First-principles data

Formula; Symmetry; Case; Functional; Remark; Result
tetragonal ordered Hf0.5Zr0.5S2(100) surface; I-4m2; 10.1 Å film; GGA-PBE; -; surface formation energy 0.2 J/m^2
trigonal ordered Mg0.25Cd0.5Zn0.25O; P3m1; Li_Mg, 1 in 4; PET-OMat-S (machine-learned potential); -; substitution energy 2.9 eV
tetragonal BaTiO3; P4mm; neutral Ti vacancy, 40-atom cell; GGA-PBEsol; -; "net μ_spin per cell 3.944 μ_B; maximum local spin moment 0.469 μ_B"
hexagonal BiTeCl; P63mc; -; PBE+D3(BJ); -; V/N 32 Å3/atom
monoclinic ordered Al2Sn0.5Ge0.5SiO7; Cm; -; rigid-ion Morse (force field); -; V/N 11 Å3/atom
rhombohedral SrSbSe3; R-3; two-dimensional crystal, 1 layer; PBE+D3(BJ); -; "mean NN distance 2.642 Å; thickness between the outermost atoms 3.873 Å; a-axis length 7.173 Å"
monoclinic ordered Ga0.5Al0.5Sb; Cm; Hg_Al, under -1.5% of biaxial strain in the (11-20) plane, 1 in 8; GGA-PBE; -; "a-axis length 7.487 Å; lattice parameter b 4.448 Å; c lattice constant 7.114 Å; average distance from the impurity site to the 4 nearest atoms 2.774 Å; volume change per atom 0.325 %"
triclinic Ge2SiCN4O2; P1; -; SevenNet-l3i5 (machine-learned potential); -; V/N 11 Å3/atom
rhombohedral PbZnS2; R3m; As_S (3-fold site), 1 in 14; PBE0; -; "net μ_spin per cell 1 μ_B; maximum local spin moment 0.307 μ_B"
hexagonal Mg2PCl; P-6m2; -; PBE0@PBE; -; calculated energy band gap 2.7 eV
monoclinic Co2NiSi6; C2/m; -; DFT-LDA; -; average DOS within approximately ±0.4 eV of the Fermi level 0.255 states/eV per atom
MgZn4SSe4; R3m; B substituting for Zn (site 2 of 4), 1 in 12; GGA-PBE; doubtful; "net μ_spin per cell 0.286 μ_B; maximum local spin moment 0.063 μ_B"